DFT results

formula	symmetry	case	theory	remark	formation energy [eV]
W$_{4}$Mo$_{2}$C$_{3}$	Cm	neutral antisite Mo on the W sublattice (Mo$_{\mathrm{W}}$) (site 3 of 3), vs. pure elements, 27 atoms/cell	r²SCAN	-	-0.17
Zr$_{4}$SnC$_{2}$Se	P$\bar{6}$m2	neutral antisite Se on the C sublattice (Se$_{\mathrm{C}}$), vs. pure elements, 32 atoms/cell	SevenNet-0 (machine-learned potential)	-	0.17
NbWMo$_{2}$Si$_{8}$	I4/mmm	neutral Si vacancy (V$_{\mathrm{Si}}$) (next to 1 Mo, 2 Nb, 5 Si and 2 W), vs. pure elements, 24 atoms/cell	PBEsol	-	3.29
Ga$_{7}$P$_{4}$Sb$_{3}$	Cm	neutral Sb vacancy (V$_{\mathrm{Sb}}$) (site 2 of 3), vs. pure elements, 42 atoms/cell	PBEsol	doubtful	2.00
CdZn$_{7}$SeTe$_{7}$	Pm	neutral Te vacancy (V$_{\mathrm{Te}}$) (site 1 of 7), vs. pure elements, 32 atoms/cell	r²SCAN+SOC	doubtful: it includes the strain energy of another functional's geometry	3.72
Na$_{2}$CaZn$_{2}$O$_{4}$	C2/m	neutral interstitial Li (Li$_{\mathrm{i}}$), vs. pure elements, 27 atoms/cell	PBEsol	-	0.23
CuAlSe2	P42/m	neutral Al-on-Se antisite, 32-atom cell, from the pure elements	LDA	doubtful: it includes the strain energy of another functional's geometry	3.00
CuZn$_{2}$GaSe$_{4}$	R3m	neutral Se vacancy (V$_{\mathrm{Se}}$) (next to 1 Ga and 3 Zn), vs. pure elements, 32 atoms/cell	PBEsol	-	2.34
YZn$_{2}$Al$_{2}$	I4/mmm	neutral antisite Y on the Al sublattice (Y$_{\mathrm{Al}}$), vs. pure elements, 25 atoms/cell	PBEsol	-	2.07
YNiSi	I41md	neutral Y vacancy, 30-atom cell, from the pure elements	HSE06	doubtful: it includes the strain energy of another functional's geometry	5.02
K2B2Se7	P-1	neutral B-on-Se antisite (site 3 of 4), 44-atom cell, from the pure elements	PET-OMat-S (machine-learned potential)	-	2.35
MnFeGa	I4mm	neutral antisite Fe on the Mn sublattice (Fe$_{\mathrm{Mn}}$), vs. pure elements, 27 atoms/cell	PET-OMat-S (machine-learned potential)	-	0.13